HSE gives a Sn_Bi center in a sheet of SiBiTe3 (substitution level 1/6) a calculated largest eigenvalue gap in the neighborhood of the Fermi level of 0.969 eV, a total magnetic moment per cell of 1 μ_B and a maximum local spin moment of 0.178 μ_B.
r²SCAN gives the CsVMo2O8 (10-10) surface in P-3m1, no. 164 (4.9 Å thick film) a magnetization M of 0.17 μB/atom.